DFT results

(001)-oriented polar orthorhombic ZrO₂ (space group Pca2_1) between short-circuited (110)-oriented molybdenum electrodes (8 cation planes thick, bcc Mo strained to fit the film, abrupt single-domain model, polarization counted from cubic fluorite, with 1/2 O removed and 1/2 N added for each outermost cation at its top interface, polarized away from the top interface, at the interface that the polarization points away from) was studied in r²SCAN+rVV10 (remark: not checked against measurements), where its interfacial separation (outermost film cations to first electrode plane) equals 2.84 angstrom, its vertical buckling in the electrode's terminating layer at the interface equals 0.30 angstrom, its areal Bader charge density of the nearer half of the electrode equals 3.96 e/nm², its mean QTAIM charge of the outermost N atoms in the film equals -1.45 e, its mean QTAIM charge of the outermost O atoms in the film equals -1.24 e and its largest outward offset of the film's N from its terminal cation layer equals 1.60 angstrom.
a short-circuited TiN(111)/ZrO₂(001)/TiN(111) capacitor with a polar Pca2_1 film and Ti-terminated electrodes (8 cation planes thick, rock-salt TiN strained to fit the film, abrupt single-domain model, polarization counted from cubic fluorite, with 1/2 O added and 1/2 H added for each outermost cation at its top interface, polarized away from the top interface, at the interface that the polarization points toward) was studied in r²SCAN+rVV10 (remark: not checked against measurements; the film reconstructed here), where its interfacial separation (outermost film cations to first electrode plane) equals 2.60 angstrom, its vertical buckling in the electrode's terminating layer at the interface equals 0.29 angstrom, its areal Bader charge density of the nearer half of the electrode equals 5.75 e/nm², its mean QTAIM charge of the outermost O atoms in the film equals -1.42 e and its largest outward offset of the film's O from its terminal cation layer equals 1.51 angstrom.
Within r²SCAN+rVV10, a shorted capacitor of monoclinic (P21/c) HfO2 (001) between RuAl(110) electrodes (8 cation planes thick, clamped to the polar phase's lattice, twofold axis a along the polar phase's long axis, CsCl-type RuAl strained to fit the film, abrupt single-domain model, at the wider of its two interfaces) (remark: not checked against measurements) is found to have an interfacial separation (outermost film cations to first electrode plane) of 2.66 angstrom, a vertical buckling in the electrode's terminating layer at the interface of 0.52 angstrom, an areal Bader charge density of the nearer half of the electrode of 1.79 e/nm², a mean QTAIM charge of the outermost O atoms in the film of -1.34 e and a largest outward offset of the film's O from its terminal cation layer of 1.20 angstrom.
a shorted capacitor of polar (Pca21) HfO2 (001) between Ti-ended TiN(111) electrodes (8 cation planes thick, rock-salt TiN strained to fit the film, abrupt single-domain model, polarization counted from cubic fluorite, with 1/2 O removed for each outermost cation at its top interface, polarized away from the top interface, at the interface that the polarization points toward) was studied in r²SCAN+rVV10 (remark: not checked against measurements), where its interfacial separation (outermost film cations to first electrode plane) equals 2.60 angstrom, its vertical buckling in the electrode's terminating layer at the interface equals 0.25 angstrom, its areal Bader charge density of the nearer half of the electrode equals 4.03 e/nm², its mean QTAIM charge of the outermost O atoms in the film equals -1.34 e and its largest outward offset of the film's O from its terminal cation layer equals 1.39 angstrom.
(0001)-oriented wurtzite AlN between shorted (111)-oriented platinum electrodes (8 cation planes thick, fcc Pt strained to fit the film, abrupt single-domain model, with 1/3 N removed for each outermost cation at its top interface, polarized away from the top interface, at the interface that the polarization points away from) was studied in r²SCAN+rVV10 (remark: not checked against measurements; an electrode reconstructed), where its interfacial separation (outermost film cations to first electrode plane) equals 2.39 angstrom, its vertical buckling in the electrode's terminating layer at the interface equals 1.40 angstrom, its areal Bader charge density of the nearer half of the electrode equals -5.35 e/nm², its mean QTAIM charge of the outermost N atoms in the film equals -1.98 e and its largest outward offset of the film's N from its terminal cation layer equals 0.42 angstrom.
ferroelectric t-BaTiO₃(001) (P4mm) between (001)-oriented platinum plates with no voltage across them (17 cation planes thick, ending in TiO2, fcc Pt strained to fit the film, abrupt single-domain model, with Sn in place of all the outermost cations at its top interface, polarized toward the top interface, reached by spontaneous reversal from the opposite polarity, at the interface that the polarization points away from) was studied in r²SCAN+rVV10 (remark: not checked against measurements), where its interfacial separation (outermost film cations to first electrode plane) equals 2.19 angstrom, its vertical buckling in the electrode's terminating layer at the interface equals 0.00 angstrom, its areal Bader charge density of the nearer half of the electrode equals 0.63 e/nm², its mean QTAIM charge of the outermost O atoms in the film equals -1.14 e and its largest outward offset of the film's O from its terminal cation layer equals 0.08 angstrom.
(001)-oriented polar orthorhombic Hf₀.₅Zr₀.₅O₂ (space group Pca2_1) between short-circuited (110)-oriented tungsten electrodes (8 cation planes thick, ordered alloy, bcc W strained to fit the film, abrupt single-domain model, polarization counted from cubic fluorite, with Mg in place of all the outermost cations and 1 O removed for each outermost cation at its top interface, polarized toward the top interface, at the interface that the polarization points toward) was studied in r²SCAN+rVV10 (remark: not checked against measurements; the film became distorted at an interface; the film reconstructed here), where its interfacial separation (outermost film cations to first electrode plane) equals 2.80 angstrom, its vertical buckling in the electrode's terminating layer at the interface equals 0.12 angstrom and its areal Bader charge density of the nearer half of the electrode equals -3.00 e/nm².
(0001)-oriented wurtzite Al₀.₆₇Sc₀.₃₃N between shorted (111)-oriented platinum electrodes (8 cation planes thick, ordered alloy with zigzag chains of the rarer cation, fcc Pt strained to fit the film, abrupt single-domain model, with 1 N removed and 1 O added for each outermost cation at its top interface, polarized toward the top interface, at the interface that the polarization points toward) was studied in r²SCAN+rVV10 (remark: not checked against measurements), where its interfacial separation (outermost film cations to first electrode plane) equals 2.10 angstrom, its vertical buckling in the electrode's terminating layer at the interface equals 0.13 angstrom, its areal Bader charge density of the nearer half of the electrode equals -9.79 e/nm², its mean QTAIM charge of the outermost O atoms in the film equals -1.67 e and its largest outward offset of the film's O from its terminal cation layer equals -0.86 angstrom.
Within r²SCAN+rVV10, the TiN/AlN/TiN stack in short circuit ((0001)-oriented wurtzite film, Ti-terminated (111) electrodes) (8 cation planes thick, rock-salt TiN strained to fit the film, abrupt single-domain model, with 1/3 N added for each outermost cation at its top interface, polarized away from the top interface, at the interface that the polarization points toward) (remark: not checked against measurements; the film reconstructed here) is found to have an interfacial separation (outermost film cations to first electrode plane) of 2.27 angstrom, a vertical buckling in the electrode's terminating layer at the interface of 0.00 angstrom, an areal Bader charge density of the nearer half of the electrode of 4.46 e/nm², a mean QTAIM charge of the outermost N atoms in the film of -2.41 e and a largest outward offset of the film's N from its terminal cation layer of -0.62 angstrom.
Within r²SCAN+rVV10, (001)-oriented polar orthorhombic ZrO₂ (space group Pca2_1) between short-circuited (110)-oriented tungsten electrodes (8 cation planes thick, bcc W strained to fit the film, abrupt single-domain model, polarization counted from cubic fluorite, with 1/2 O removed and 1/2 N added for each outermost cation at its top interface, polarized toward the top interface, at the interface that the polarization points toward) (remark: not checked against measurements) is found to have an interfacial separation (outermost film cations to first electrode plane) of 2.55 angstrom, a vertical buckling in the electrode's terminating layer at the interface of 0.33 angstrom, an areal Bader charge density of the nearer half of the electrode of 1.74 e/nm², a mean QTAIM charge of the outermost N atoms in the film of -1.56 e, a mean QTAIM charge of the outermost O atoms in the film of -1.27 e and a largest outward offset of the film's N from its terminal cation layer of 1.28 angstrom.
a shorted capacitor of wurtzite Al0.67Sc0.33N (0001) on Mo(110) and under Ru(0001) (8 cation planes thick, ordered alloy with zigzag chains of the rarer cation, bcc Mo and hcp Ru strained to fit the film, abrupt single-domain model, polarized toward the top interface, at the interface that the polarization points toward) was studied in r²SCAN+rVV10 (remark: not checked against measurements), where its interfacial separation (outermost film cations to first electrode plane) equals 2.39 angstrom, its vertical buckling in the electrode's terminating layer at the interface equals 0.28 angstrom, its areal Bader charge density of the nearer half of the electrode equals -4.22 e/nm², its mean QTAIM charge of the outermost N atoms in the film equals -2.19 e and its largest outward offset of the film's N from its terminal cation layer equals -0.42 angstrom.
a shorted capacitor of tetragonal (P42/nmc) ZrO2 (100) between Pt(110) electrodes (8 cation planes thick, clamped to the polar phase's lattice, pseudocubic indices, fourfold axis in the plane along the polar phase's long axis, fcc Pt strained to fit the film, abrupt single-domain model, at the narrower of its two interfaces) was studied in r²SCAN+rVV10 (remark: not checked against measurements; the electrode is strained by up to 5.3%; an electrode reconstructed), where its interfacial separation (outermost film cations to first electrode plane) equals 2.61 angstrom, its vertical buckling in the electrode's terminating layer at the interface equals 0.79 angstrom, its areal Bader charge density of the nearer half of the electrode equals -0.53 e/nm², its mean QTAIM charge of the outermost O atoms in the film equals -1.15 e and its largest outward offset of the film's O from its terminal cation layer equals 1.14 angstrom.
(001)-oriented polar orthorhombic HfO₂ (space group Pca2_1) between short-circuited (110)-oriented molybdenum electrodes (8 cation planes thick, bcc Mo strained to fit the film, abrupt single-domain model, polarization counted from cubic fluorite, with 1/2 N added for each outermost cation at its top interface, polarized toward the top interface, at the interface that the polarization points away from) was studied in r²SCAN+rVV10 (remark: not checked against measurements), where its interfacial separation (outermost film cations to first electrode plane) equals 2.78 angstrom, its vertical buckling in the electrode's terminating layer at the interface equals 0.27 angstrom, its areal Bader charge density of the nearer half of the electrode equals 3.03 e/nm², its mean QTAIM charge of the outermost O atoms in the film equals -1.24 e and its largest outward offset of the film's O from its terminal cation layer equals 1.47 angstrom.
Within r²SCAN+rVV10, a short-circuited TiN(111)/Hf₀.₅Zr₀.₅O₂(001)/TiN(111) capacitor with a polar Pca2_1 film and Ti-terminated electrodes (8 cation planes thick, ordered alloy, rock-salt TiN strained to fit the film, abrupt single-domain model, polarization counted from cubic fluorite, with 1/2 H added for each outermost cation at its top interface, polarized away from the top interface, at the interface that the polarization points away from) (remark: not checked against measurements; the film became distorted at an interface) is found to have an interfacial separation (outermost film cations to first electrode plane) of 2.78 angstrom, a vertical buckling in the electrode's terminating layer at the interface of 0.24 angstrom, an areal Bader charge density of the nearer half of the electrode of 7.97 e/nm², a mean QTAIM charge of the outermost H atoms in the film of -0.78 e, a mean QTAIM charge of the outermost O atoms in the film of -1.40 e and a largest outward offset of the film's H from its terminal cation layer of 1.75 angstrom.
a shorted capacitor of polar (Pca21) Hf0.5Zr0.5O2 (001) between Ta-ended TaN(111) electrodes (8 cation planes thick, ordered alloy, rock-salt TaN strained to fit the film, abrupt single-domain model, polarization counted from cubic fluorite, with 1/2 O added for each outermost cation at its top interface, polarized away from the top interface, at the interface that the polarization points toward) was studied in r²SCAN+rVV10 (remark: not checked against measurements; an electrode reconstructed), where its interfacial separation (outermost film cations to first electrode plane) equals 2.54 angstrom, its vertical buckling in the electrode's terminating layer at the interface equals 0.41 angstrom, its areal Bader charge density of the nearer half of the electrode equals 1.36 e/nm², its mean QTAIM charge of the outermost O atoms in the film equals -1.32 e and its largest outward offset of the film's O from its terminal cation layer equals 1.01 angstrom.
Within r²SCAN+rVV10, (001)-oriented polar orthorhombic Hf₀.₅Zr₀.₅O₂ (space group Pca2_1) between short-circuited (110)-oriented molybdenum electrodes (8 cation planes thick, ordered alloy, bcc Mo strained to fit the film, abrupt single-domain model, polarization counted from cubic fluorite, with Zn in place of all the outermost cations and 1 O removed for each outermost cation at its top interface, polarized away from the top interface, at the interface that the polarization points toward) (remark: not checked against measurements; the film reconstructed here) is found to have an interfacial separation (outermost film cations to first electrode plane) of 2.59 angstrom, a vertical buckling in the electrode's terminating layer at the interface of 0.30 angstrom, an areal Bader charge density of the nearer half of the electrode of 0.50 e/nm², a mean QTAIM charge of the outermost O atoms in the film of -1.26 e and a largest outward offset of the film's O from its terminal cation layer of 1.09 angstrom.
ferroelectric t-BaTiO₃(001) (P4mm) between (001)-oriented aluminum plates with no voltage across them (16 cation planes thick, ending in TiO2 below and BaO above, fcc Al strained to fit the film, started as one domain, polarized away from the top interface, at the interface that the polarization points away from) was studied in r²SCAN+rVV10 (remark: not checked against measurements; an electrode reconstructed), where its interfacial separation (outermost film cations to first electrode plane) equals 2.81 angstrom, its vertical buckling in the electrode's terminating layer at the interface equals 1.03 angstrom, its areal Bader charge density of the nearer half of the electrode equals 3.26 e/nm², its mean QTAIM charge of the outermost O atoms in the film equals -1.58 e and its largest outward offset of the film's O from its terminal cation layer equals 0.51 angstrom.
Within r²SCAN+rVV10, a Pca2_1 Hf₀.₅Zr₀.₅O₂(001) ferroelectric capacitor with RuAl(110) top and bottom electrodes in short circuit (8 cation planes thick, ordered alloy, CsCl-type RuAl strained to fit the film, abrupt single-domain model, polarization counted from cubic fluorite, with 1/2 O added and 1/2 H added for each outermost cation at its top interface, polarized away from the top interface, at the interface that the polarization points away from) (remark: not checked against measurements) is found to have an interfacial separation (outermost film cations to first electrode plane) of 2.84 angstrom, a vertical buckling in the electrode's terminating layer at the interface of 0.43 angstrom, an areal Bader charge density of the nearer half of the electrode of 9.51 e/nm², a mean QTAIM charge of the outermost H atoms in the film of -0.40 e, a mean QTAIM charge of the outermost O atoms in the film of -1.35 e and a largest outward offset of the film's H from its terminal cation layer of 1.97 angstrom.